Computed values

1. AlN, N monovacancy paired with a Sc dopant on an Al site, charge 0, spin 1/2, about Cs symmetry, nucleus: Al with 3 N at 1.89 to 1.92 Å, 2.99 Å from the atom with the most spin, mean of 2 alike: PBEsol on HSE06 geometries (remark: the isotropic part lacks core polarization) isotropic component of the aluminum-27 hyperfine interaction 188 MHz, axial part b of the aluminum-27 hyperfine interaction (A∥ = A<sub>iso</sub> + 2b) 13.6 MHz
2. theta-Al<sub>2</sub>O<sub>3</sub>, Si dopant on an Al site, charge 0, spin 1/2, on the Al site with 4 O at a mean 1.77 Å, about C1 symmetry, nucleus: Al with 6 O at 1.86 to 2.00 Å, 3.29 Å from the atom with the most spin: r2SCAN on HSE06 geometries (remark: this charge is never the stable one; the isotropic part lacks core polarization) isotropic component of the aluminum-27 hyperfine interaction 50.5 MHz, axial part b of the aluminum-27 hyperfine interaction (A∥ = A<sub>iso</sub> + 2b) 2.20 MHz